crystal & symmetry & system & theory & ΔE_f [eV/atom] \\
\hline
Ti3InB & Pm-3m & no spin & r2SCAN meta-GGA & -0.47 \\
V8Zr3RhCa4O32 & I-42m & - & r2SCAN meta-GGA & -2.80 \\
Rh2PdSe4 & Fd-3m & - & r2SCAN+rVV10 & -0.47 \\
InCdZr2 & Cmmm & - & r2SCAN meta-GGA & -0.30 \\
Be8Cd7CaO16 & I-4 & - & r2SCANh & -2.12 \\
Zr2B & I4/mcm & - & r2SCAN meta-GGA & -0.32 \\
Rb12O5F2 & C2/m & - & r2SCAN meta-GGA & -1.39 \\
Hg5I2 & C2/m & - & r2SCAN meta-GGA & -0.17 \\
Ru3Si & P4/mmm & - & r2SCAN meta-GGA & -0.25 \\
Y4GeTe4 & C2/m & - & r2SCAN+rVV10 & -1.58 \\
PbBa15O4F24 & Cm & - & PBE0 & -3.69 \\
C4H4N8 & P21/c & - & r2SCAN meta-GGA & 0.33 \\